{"formula": "brizziite (NaO₃Sb)", "xc": "optB86b-vdW", "ΔE_f [eV per atom]": -1.72}
{"formula": "BeS₂Zn", "sg": "Cm", "xc": "DFT (r2SCAN)", "crystal density [g/cc]": 3.42, "E_compound − E_competing phases [meV per atom]": 19, "crystal binding energy relative to isolated atoms [eV per atom]": 3.88}
{"formula": "BaH₇KRu", "sg": "P4̄2₁m", "xc": "DFT-PBEsol", "cell volume per atom [Å³ per atom]": 13.8}
{"formula": "CoSi₂Tb", "sg": "Cmcm", "xc": "DFT-PBE", "crystal density [g/cc]": 7.00, "E_compound − E_competing phases [meV per atom]": 22, "electronic density of states at the Fermi level N(E_F) [per eV per atom]": 0.43}
{"formula": "La₃Rh₂Te₂", "sg": "R3̄m", "xc": "DFT-PBE", "crystal density [g/cc]": 7.08, "E_compound − E_competing phases [meV per atom]": -1, "crystal binding energy relative to isolated atoms [eV per atom]": 5.34, "electronic density of states at the Fermi level N(E_F) [per eV per atom]": 0.39}
{"formula": "CMnTh", "sg": "P4₂/mmc", "xc": "DFT-PBE", "ΔE_f [eV per atom]": -0.18}
{"formula": "KGeCl3", "sg": "P21/m", "xc": "DFT (r2SCAN)", "ΔE_f [eV per atom]": -1.49}
{"formula": "Cl₆Cs₃La", "sg": "R3̄c", "xc": "hybrid DFT (HSE06)", "calculated min. direct gap [eV]": 6.61, "crystal density [g/cc]": 2.90, "E_compound − E_competing phases [meV per atom]": 2}
{"formula": "BiF₅", "sg": "I4/m", "xc": "GW (G₀W₀@HSE06)", "calculated E_g [eV]": 6.41}
{"formula": "CaCl₆Mn₂", "sg": "C2/m", "xc": "r²SCAN+rVV10", "largest local moment [μB]": 4.45, "magnetisation μ_0M [T]": 0.00, "energy change from FM to the most stable non-FM ordering [meV per magnetic atom]": -1}
{"formula": "Pd(BF4)F", "sg": "P4/n", "xc": "DFT (r2SCAN)", "ΔE_f [eV per atom]": -2.33}
{"formula": "CsBaTa2S6", "sg": "Cm", "xc": "DFT (r2SCAN)", "ΔE_f [eV per atom]": -1.57}